Simulation summary

[r²SCAN] rhombohedral BeB2O4 [R-3, no. 148]: cell volume per atom = 7.1 Å^3/atom
[r²SCAN] orthorhombic Rh2GeSb [Pmn2_1, no. 31], spin-unpolarized: cell volume per atom = 16.9 Å^3/atom